First-principles data

surface reaction MoO2Br2_ads → MoO2Br_ads + Br_ads on Mo(110) with 5.3 × 10¹⁴ cm⁻² of preadsorbed H, surface cell area 1.12 nm² / optB88-vdW//rev-vdW-DF2 (remark: the same calculation in rev-vdW-DF2 missed its lab check on clean surfaces' barriers) / transition-state energy referenced to the vapour-phase reactant: -4.86 eV / change in apparent activation energy relative to the clean surface, both measured from the gas phase: 0.26 eV